Calculated properties

GGA-PBE run on Zr3Co2Ni2Si5 (Pmm2) finished: D(E) averaged from about 0.4 eV below to about 0.4 eV above EF = 0.387 states/eV per atom